Simulation summary

| compound | space group | case | method | electronic density of states near the Fermi level (within about 0.4 eV) [states/eV per atom] |
|---|---|---|---|---|
| Al<sub>5</sub>Cu<sub>4</sub>Ru | Cm | neutral copper on the aluminum site (next to 5 Cu and 1 Ru), 30 atoms/cell | GGA-PBEsol | 0.350 |
| Au3Cu13 | Amm2 | - | HISS | 0.213 |
| W<sub>7</sub>Ta | P-4m2 | - | HSE | 0.405 |
| WNbS<sub>4</sub> | Cm | - | rVV10 | 0.378 |
| Zr<sub>3</sub>O | P6<sub>3</sub>22 | scandium at the zirconium position, 1 out of 18 | r²SCAN | 0.639 |
| Ti2PdCu2 | P4/nmm | neutral Ti-on-Pd antisite, 40-atom cell | GGA-PBEsol | 0.718 |
| Nb3Mo3PtAl | R3 | neutral Pt vacancy, 32-atom cell | r²SCAN | 0.946 |
| TiSnS2Se2 | Cm | P substituting for S (site 3 of 3), 1 in 12 | HSE | 0.205 |